## (100)-oriented orthorhombic NiCo2Si6 surface [Immm], d_slab = 5.7 Å
PET-MAD-S 1.6 (machine-learned potential) results
specific surface energy: 1.80 J/m2

## (100)-oriented tetragonal Zr2Si surface [I4/mcm], d_slab = 6.6 Å
DFT-PBE results
remark: doubtful: it includes the strain energy of another functional's geometry
specific surface energy: 2.43 J/m2

## (110)-oriented rutile SnO2 surface [P42/mnm], d_slab = 16.8 Å
SCAN results
remark: doubtful: it includes the strain energy of another functional's geometry
specific surface energy: 1.40 J/m2

## (11-20)-oriented hexagonal HfLiGa surface [P-6m2], d_slab = 8.8 Å
PET-OMAD-S (machine-learned potential) results
specific surface energy: 1.33 J/m2